Simulation summary

Co3Ir2Ga4Al2 [P-3m1], (11-20) surface, no spin; DFT (PBEsol); surface energy 1.76 J/m2
Ag1 S2 Sb1 [Pnma, No. 62], (100) face; r2SCAN+rVV10; surface energy 0.15 J/m2